First-principles data

Compound, Space group, Case, Functional, Remark, Result
amorphous InGaZnO4 with a low mass density of 5.24 g cm⁻³, -, "O atom (bonded to 2 Ga and 1 Zn; 3.34 Å from the defect) at an O vacancy holding one H (charge -1; as H on metal; the missing O was bonded to 2 In and 1 Zn; nearest metals In at 1.5 Å, In at 1.8 Å, Zn at 2.1 Å, Ga at 3.3 Å and Zn at 3.5 Å)", r2SCAN, "not checked against measurements; a learned potential made the glass; it may ionize in a larger cell; metals trap two of the electrons, and in HSE06 such forms are almost never as stable as charge +1; without the cell's charged background, about 0.2 eV higher per unit of positive charge; with the core hole its sign may differ", O 1s BE shift (initial state only) vs. mean O BE of the defect-free film 0.05 eV; initial-state O 1s core-level shift (CLS) from the same atom's binding energy in the pristine structure 0.03 eV
In on Al's site near the interface of Al2O3 on As-terminated In0.5Ga0.5As(001), -, "0.2 Å into the amorphous Al2O3 from interface 1, the upper As-terminated (001) face of In0.5Ga0.5As against Al2O3, at a site bonded to 1 As + 4 O", HSE06, one site in one model; the glass itself may hold the carrier; includes a wider rearrangement of the stack; not converged with the cell's size; this method missed its lab check; includes rebonding, "vertical charge transition level above the In0.5Ga0.5As VBM (charge 0 → -1) 0.87 eV; reorganization energy in the final charge state, q = 0 → -1 0.44 eV; vertical charge transition level above the In0.5Ga0.5As VBM (charge -1 → 0) 0.00 eV; reorganization energy in the final charge state, q = -1 → 0 0.43 eV; mass-weighted structural difference between the equilibrium geometries in charge states 0 and -1 6.7 amu^½ Å"
the aqueous cleavage of the Si-N bond of Si(NHSiH3)2(OH)-NHSiH3 (a cluster model of silicon nitride) by water (helped by H2SO4), -, "3 further explicit waters, etchant at 1 mol/L, its parts already together, associative path", PBE0-D3(BJ)/SMD//B3LYP-D4, this method missed its lab check, complexation free energy at 25 °C (reactant complex minus separated reactants) 5.8 kJ/mol
oxygen-vacancy–nitrogen complex near the interface of an amorphous HfO2 film on amorphous In3GaZn2O8, -, "in the amorphous In3GaZn2O8, 2.9 Å away from interface 1", HSE06, one site in one model; shallow levels aren't counted; the passivant doesn't stay bonded at the defect; includes a wider rearrangement of the stack; a more oxidized form may be more stable; its depth differs with its charge, thermodynamically stable charge state with EF at the valence band maximum of amorphous In3GaZn2O8 5 e
B atom dissolved interstitially in amorphous Ta75Si25, -, "relaxed from the largest voids, site-averaged", PBEsol on r2SCAN geometries, the same calculation in r2SCAN missed its lab check; a learned potential made the glass; single hops understate the barrier to diffusion, "single-hop diffusion barrier, easiest hop 1.39 eV; E_sol at the saddle point of the easiest hop, referenced to bulk B 0.65 eV"
aqueous Zr-O scission with HF2⁻ as the etching species (Zr(OH)3-OZr(OH)3 cluster for ZrO2), -, "explicit solvation +1 H₂O, etchant 1 mol·L⁻¹, initial binding of the incoming group at the metal", PBE0-D3(BJ)/SMD//B3LYP-D4, "this method missed its lab check; includes the metal's uptake of water; the metal may hold too few waters; with so few waters the separated reactants lie too high, so the etchant seems too reactive; forms with a further bridge, which can be much lower, were left out", "complexation free energy at 25 °C (reactant complex minus separated reactants) -0.2 kJ/mol; Gibbs free energy of the first transition state (Zr-F bond formation) relative to the separated reactants at 25 °C 12.7 kJ/mol; relative Gibbs energy of intermediate 1 (bond intact, new group other than H2O on the metal center, 25 °C, separated reactants = 0) -51.5 kJ/mol; ΔG of TS2 vs. separated reactants (Zr–F formation, 25 °C) -27.6 kJ/mol; G(INT2) − G(separated reactants) at 25 °C (bond intact, new non-aqua ligand on the metal) -97.7 kJ/mol; relative Gibbs energy of the third transition state (hydrogen transfer, 25 °C, separated reactants = 0) -44.3 kJ/mol"
"initially bare ZrN(100), after adsorbing 1.2 H per nm²", -, 0.84 nm² cell, r2SCAN+rVV10, -, "initial-state mean Bader charge of the surface zirconium atoms that go on to bond 1 added H 2.00 e; mean Bader charge of surface Zr bonded to 1 added H, after modification 2.16 e; average initial length of the Zr–N back bonds left unbroken by the modification, for surface Zr atoms that bond to 1 added H 2.267 angstrom; mean bond distance from surface Zr carrying 1 added H to its back-bonded N neighbors, intact bonds, after modification 2.316 angstrom"
vitreous HfSiO4, -, "reaction Si-O + HCl → Si-Cl + H-O of one molecule with one Si-O bond, for a representative 1.65 Å bond between the Si under attack (bound to 4 O) and the leaving-group O (bound to 1 Si and 2 Hf, at 95° and 127° to the bond)", rev-vdW-DF2 on r2SCAN+rVV10 geometries, the same calculation in r2SCAN+rVV10 missed its lab check on reaction energies; a learned potential made the glass; other bonds change too; the search is unsure in glasses with a metal; the molecule splits at another bond first, "reaction energy ΔE referenced to the isolated molecule and the bare glass, negative if favorable 1.18 eV"
amorphous indium gallium zinc oxide with an atomic ratio of In:Ga:Zn = 2:1:3, -, "Zn atom (with a share of the trapped electrons; neighbours O at 1.94, 1.97 and 2.35 Å; nearest metal Ga at 2.39 Å; 3.24 Å from the defect) at an O vacancy holding one H (charge -1; as H on metal; the missing O was bonded to 1 In and 3 Zn; nearest metals Zn at 2.0 Å, Zn at 2.2 Å, In at 2.2 Å, Zn at 2.4 Å and Zn at 3.2 Å)", HSE06 on r2SCAN geometries, "such values missed their lab check; a learned potential made the glass; it may ionize in a larger cell; metals trap two of the electrons, and in HSE06 such forms are almost never as stable as charge +1", ⁶⁷Zn quadrupole coupling C_Q (eQV_zz/h) 29.1 MHz; asymmetry parameter of the nuclear quadrupole interaction 0.64
reaction MoH2Cp2* → MoH2(Cp)* + (Cp)* on Mo(110) precovered with 1.7 (Cp) per nm², -, in-plane cell area 1.75 nm², optB88-vdW//rev-vdW-DF2, the same calculation in rev-vdW-DF2 missed its lab check on clean surfaces' barriers, energy of the activated complex relative to the reactant in the gas phase -3.73 eV
Ni3Si (trinickel silicide), "Pm-3m, no. 221", "Ir impurity, rich limits from the elemental reference phases or the onset of spontaneous vacancy formation, neglecting secondary compound phases", optB86b-vdW on r2SCAN geometries, the same calculation in r2SCAN missed its lab check, "activation energy for Ni-vacancy-mediated diffusion at equilibrium under Ni-rich conditions, referenced to the most stable site 2.62 eV; equilibrium Ea for Ni-vacancy-assisted diffusion from the ground-state site, Si-rich 2.02 eV"
LuAl3, "Pm-3m, no. 221", "oxygen-vacancy pair (O(i)–v(Al)), in a hole beside the vacant site", PBEsol + defect scattering theory, not checked against measurements; another form may be the real one, Δρ0/c in the dilute limit 18.3 μΩ cm per at.%
HfZrO4 (HZO), "Pc, no. 7", "aluminum-scandium pair (Al(Zr)–Sc(Hf)), polar orthorhombic phase, Hf and Zr in alternate (001) planes, charge -1, spin 1/2, about C1 symmetry, nucleus: O with 1 Al at 1.98 Å, 1 Zr at 2.04 Å and 1 Hf at 2.13 Å, 2.5 Å from the atom with the most spin", r2SCAN on HSE06 geometries, this charge is never the stable one, ¹⁷O quadrupole coupling constant -1.33 MHz; net unpaired spin inside the atomic Voronoi polyhedron 0.095 electrons
(101) surface of ZnF2, -, "reaction Zn(acac)* + F* → Zn vacancy + ZnF(acac)(g) at a top Zn atom (originally bonded to 5 F), surface area of 1.32 nm² per cell", r2SCAN+rVV10, not checked against measurements, energy required for desorption of the etch product 3.69 eV
GeTe (germanium telluride), "R3m, no. 160", "polar rhombohedral structure, in compression along [10-10], other stresses relaxed", r2SCAN, past the first instability in r2SCAN, d_min(Ge–Te) at peak stress (neighbor pairs of the unstrained lattice) 2.64 angstrom; max. Ge-Te interatomic distance at max. stress (zero-strain neighbor list) 3.90 angstrom
interstitial O in a non-crystalline In-Ga-Zn mixed oxide (In:Ga:Zn = 1:4:1 by moles of metal), -, average over sites, HSE06 (relaxed in HSE06), a learned potential made the glass; not checked against measurements; it may sooner change its charge at most sites; a lower hop is often missed, "lowest single-hop barrier (charge 0, the O-O bond passes to another pair of O) 1.42 eV"